Simulation summary

According to scalar-relativistic CCSD(T), a neutral Y atom interacting with a neutral Tl atom in vacuum (lowest potential curve found, separated-atom asymptote set to zero) (remark: not checked against measurements) has a V(r = 1 Å) of 278.2 eV.